Computed values

compound, space group, theory, energy relative to the Fmm2 phase [meV per atom]
MgZnO₂, R3̄m, MACE-MPA-0 (machine-learned potential), 28.61